DFT results

## RuCo2PtAl4 in R-3m, (11-20) surface, 10.3 Å film
PBEsol results
vacuum work function: 4.93 eV

## Ca1 In1 N1(100) slab in P4/nmm, #129, 10.9-Å-thick slab
HSE06 results
remark: doubtful
vacuum work function: 3.02 eV

## Ca1 O3 V1, slab model of the (100) surface, film thickness ~8 Å
r²SCAN results
remark: doubtful
vacuum work function: 4.09 eV

## Mg6Pt5Ag, (001) film, about 14 Å thick ({101} on the underlying tetragonal axes), with In for the outermost Mg
PBEsol results
vacuum work function: 4.49 eV

## Al1 Ni5(10-10) slab in P-62m, #189, 3.7-Å-thick slab
r²SCAN results
vacuum work function: 4.25 eV

## Ag2 Cu4 Ni1(11-20) slab in R3m, #160, 5.3-Å-thick slab
HSEsol results
remark: doubtful
vacuum work function: 4.23 eV

## NpOSe in P4/nmm, (100) surface, 3.8 Å film
PBEsol results
remark: doubtful
vacuum work function: 4.84 eV

## La1 Rh2 Zn5(010) slab in Immm, #71, 11.2-Å-thick slab
r2SCAN+D3(BJ) results
vacuum work function: 3.99 eV

## Ag2 Au1 Sn1(100) slab in I-4m2, #119, 8.6-Å-thick slab
r2SCAN+rVV10 results
vacuum work function: 4.50 eV

## C2 O1 Ti3(010) slab in C2/m, #12, 9.1-Å-thick slab
r2SCAN+D3(BJ)-ATM results
vacuum work function: 3.12 eV

## Ge1 La2 Rh3(10-10) slab in P63/mmc, #194, 9.7-Å-thick slab
rev-vdW-DF2 results
vacuum work function: 3.13 eV

## Ba1 Pt4 Si4, slab model of the (100) surface, ~13 Å thick, indexed on the ordered crystal's axes, outermost Pt replaced by Ir
r²SCAN results
remark: doubtful
vacuum work function: 4.08 eV

## Mo1 Ta1 W2(110) slab in F-43m, #216, 11.2-Å-thick slab
HISS+SOC results
vacuum work function: 4.92 eV

## Ag2 Al2 La1(100) slab in P4/nmm, #129, 13.2-Å-thick slab
HSEsol results
vacuum work function: 3.83 eV

## La1 Ni1 Si2(11-20) slab in R-3m, #166, 7.8-Å-thick slab
PBEsol results
vacuum work function: 3.68 eV

## Ca5 Mg4 Y1(110) slab in P4/mmm, #123, 10.9-Å-thick slab
PBEsol results
vacuum work function: 3.01 eV

## Pd1 S1 Sn1(010) slab in Pca21, #29, 18.3-Å-thick slab
HSE06 results
vacuum work function: 4.03 eV

## Ca3 In3 Pt2(10-10) slab in P-62m, #189, 6.4-Å-thick slab
r²SCAN results
vacuum work function: 2.97 eV

## Co2 Hf1 Sc1(110) slab in P4/mmm, #123, 8.8-Å-thick slab
MS1 results
vacuum work function: 4.04 eV

## Cr2 W1(10-10) slab in P63/mmc, #194, 8.2-Å-thick slab
r²SCAN results
vacuum work function: 4.54 eV

## Mo5 Nb6 Rh1(001) slab in Immm, #71, 20.3-Å-thick slab
PBEsol results
vacuum work function: 4.65 eV

## Al4 Ni3 Rh1(110) slab in P4/mmm, #123, 10.2-Å-thick slab
HSEsol results
vacuum work function: 4.92 eV

## Co5 Ta4, slab model of the (100) surface, roughly 12 Å in thickness, a {110} face of the cubic parent, outermost cobalt substituted with nickel
r²SCAN results
vacuum work function: 4.14 eV

## Ag4 Cu1(100) slab in Cmcm, #63, 5.9-Å-thick slab
r²SCAN results
vacuum work function: 4.26 eV

## HfFeNiSi2 in I-4m2, (100) surface, 5.5 Å film
HISS results
remark: doubtful
vacuum work function: 4.63 eV

## RhAsS in Pmn21, (010) surface, 9.4 Å film
SOGGA results
remark: doubtful
vacuum work function: 4.56 eV

## Mo1 Nb4, slab model of the (110) surface, t_film ≈ 10 Å, surface ∥ parent {310}_cubic
HSE06 results
vacuum work function: 3.68 eV

## Mg3 Sc3 Y1(0001) slab in P63/m, #176, 10.5-Å-thick slab
r2SCAN+D3(BJ)-ATM results
vacuum work function: 3.78 eV

## B2 W1(11-20) slab in R-3m, #166, 9.0-Å-thick slab
vdW-DF3-opt2 results
vacuum work function: 5.21 eV

## Ag1 Ga1 Sc2(110) slab in P4/mmm, #123, 9.3-Å-thick slab
r2SCAN+SOC results
vacuum work function: 3.80 eV

## Al2 Pd1 Pt8(100) slab in C2/m, #12, 13.3-Å-thick slab
HSE06 results
vacuum work function: 4.91 eV

## In1 Pt2 Sb1 Sr1(010) slab in P21/m, #11, 9.0-Å-thick slab
r2SCAN+SOC results
remark: doubtful: the cells may differ in a second way, such as a distortion that only some of them made, so their differences needn't come from the stated change
vacuum work function: 3.85 eV